[LDA] GeSb2S4 (R-3m), -3% biaxial strain in the (0001) plane: calculated band gap E_g = 0.42 eV
[PBEsol] HfAuIn (F4̄3m, cubic): calculated band gap E_g = 0.33 eV
[DD-r²SCANH+SOC] BaTiAs₂O₈ (P3̄, trigonal): calculated band gap E_g = 6.08 eV
[DD-r²SCANH] ZnO (I4cm, tetragonal), -1.5% biaxial strain in the (110) plane: calculated band gap E_g = 3.32 eV [experimental value: unstrained ZnO (phase not stated): band gap = 3.25 eV (nominal ZnOx contact layer)]
[vdW-DF3-opt1] NbCdBr₄ (C2/m, monoclinic): calculated band gap E_g = 0.00 eV
[HSE06] Hg₇S₃SeTe₃ (R3m, rhombohedral), on the lattice of Cd7S3SeTe3: calculated band gap E_g = 0.00 eV
[HSE03] InAlN2 (Pmc21), -2.4% biaxial strain in the (010) plane: calculated band gap E_g = 2.36 eV [experimental value: Al0.5In0.5N (alloy, wurtzite, P63mc): optical gap = 2.56 eV (film, sputtered on sapphire, degenerate n-type 10^20-10^21 cm-3, Burstein-Moss shifted)]
[HSEsol] Sc₃Zn₂Ga (P4/mmm, tetragonal): calculated band gap E_g = 0.00 eV
[GAM] CaY₃Pt₄Zn₂ (C2, monoclinic): calculated band gap E_g = 0.00 eV
[HSE06] Nb4Co (I4/m), on the lattice of Nb4Rh: calculated band gap E_g = 0.00 eV
[r2SCAN] Ba₂PtH₄ (I4/mmm, tetragonal), on the lattice of Sr2PtH4: calculated band gap E_g = 2.04 eV
[HSE06] MgTiRhIn (F-43m), on the lattice of MgTiRhAl: calculated band gap E_g = 1.06 eV